Computed values

SnSe$_2$ (space group R$\bar{3}$m)
functional: rev-vdW-DF2
C$_{44}$: 6.12 GPa
ν$_{VRH}$: 0.269